* polar orthorhombic (Pca21) ZrO2 with Gd on 6.25% of the cation sites and compensating vacancies on 1.56% of the O sites, epitaxially strained to the (001) plane of the polar phase at -2% biaxial strain, in its own lowest-energy orientation, single Zr30Gd2O63 SQS: PBEsol (remark: not checked against measurements) energy relative to the polar orthorhombic Pca2_1 film -24.0 meV per formula unit
* polar orthorhombic (Pca21) Hf0.5Zr0.5O2 with Mg on 3.12% of the cation sites and compensating vacancies on 1.56% of the O sites, clamped to the polar phase's (111) plane at -2% biaxial strain, in its own lowest orientation, one quasi-random Zr16Hf15MgO63 cell: PBEsol (remark: not checked against measurements) energy relative to the polar orthorhombic Pca2_1 film 0.0 meV per formula unit
* aluminum-doped tetragonal HfO2 (space group P42/nmc) with Al on 6.25% of its cation sites and compensating vacancies on 1.56% of its O sites, epitaxially strained to the (001) plane of the polar phase at -1% biaxial strain, in its own lowest-energy orientation, single Hf30Al2O63 SQS: r²SCAN+rVV10 (remark: this method missed its lab check; the tetragonal cell is distorted, and is tetragonal only on average) energy relative to the polar orthorhombic Pca2_1 film 26.6 meV per formula unit
* Pbcn-phase Hf0.5Zr0.5O2 with Ce substituting 6.25% of the cations, epitaxially strained to the (111) plane of the polar phase at +3% biaxial strain, in its own lowest-energy orientation, single Hf15Zr15Ce2O64 SQS: PBEsol (remark: not checked against measurements) energy relative to the polar orthorhombic Pca2_1 film 44.5 meV per formula unit
* polar orthorhombic (Pca21) ZrO2 with Sc on 6.25% of the cation sites and compensating vacancies on 1.56% of the O sites, epitaxially strained to the (111) plane of the polar phase at +3% biaxial strain, in its own lowest-energy orientation, single Zr30Sc2O63 SQS: LDA (remark: not checked against measurements; the polar phase is strongly distorted; the best-oriented polar phase is strongly distorted) energy relative to the polar orthorhombic Pca2_1 film 0.0 meV per formula unit
* polar orthorhombic (Pca21) ZrO2 with Mg on 3.12% of the cation sites and compensating vacancies on 1.56% of the O sites, clamped to the polar phase's (001) plane at +2% biaxial strain, in its own lowest orientation, one quasi-random Zr31MgO63 cell: PBEsol (remark: not checked against measurements) energy relative to the polar orthorhombic Pca2_1 film -12.6 meV per formula unit
* Si-substituted Pbca HfO2 (antipolar orthorhombic), Si/(all cations) = 6.25%, epitaxially strained to the (001) plane of the polar phase at +1% biaxial strain, in its own lowest-energy orientation, single Hf30Si2O64 SQS: LDA (remark: not checked against measurements; the polar phase is strongly distorted) energy relative to the polar orthorhombic Pca2_1 film 22.7 meV per formula unit
* antipolar orthorhombic (Pbca) Hf0.5Zr0.5O2 with Ca on 3.12% of the cation sites and compensating vacancies on 1.56% of the O sites, clamped to the polar phase's (001) plane at +2% biaxial strain, in its own lowest orientation, one quasi-random Zr16Hf15CaO63 cell: HSE06 on r²SCAN+rVV10 geometries (remark: not checked against measurements) energy relative to the polar orthorhombic Pca2_1 film -17.1 meV per formula unit
* polar orthorhombic (Pca21) HfO2, clamped to the polar phase's (011) plane at 0% biaxial strain, in its own lowest orientation: r²SCAN+rVV10 (remark: not checked against measurements) energy relative to the polar orthorhombic Pca2_1 film 0.0 meV per formula unit
* polar orthorhombic (Pca21) ZrO2 with Y on 6.25% of the cation sites and compensating vacancies on 1.56% of the O sites, epitaxially strained to the (001) plane of the polar phase at -3% biaxial strain, in its own lowest-energy orientation, single Zr30Y2O63 SQS: HSE06 on r²SCAN+rVV10 geometries (remark: not checked against measurements) energy relative to the polar orthorhombic Pca2_1 film -55.7 meV per formula unit
* monoclinic P21/c Hf0.5Zr0.5O2 doped with 6.25% Ge on the cation sites, epitaxially strained to the (001) plane of the polar phase at +1% biaxial strain, in its own lowest-energy orientation, single Hf15Zr15Ge2O64 SQS: LDA (remark: not checked against measurements) energy relative to the polar orthorhombic Pca2_1 film -40.3 meV per formula unit
* monoclinic (P21/c) Hf0.5Zr0.5O2 with Ti on 6.25% of the cation sites, clamped to the polar phase's (001) plane at 0% biaxial strain, in its own lowest orientation, one quasi-random Hf15Zr15Ti2O64 cell: HSE06 on r²SCAN+rVV10 geometries (remark: not checked against measurements) energy relative to the polar orthorhombic Pca2_1 film -57.2 meV per formula unit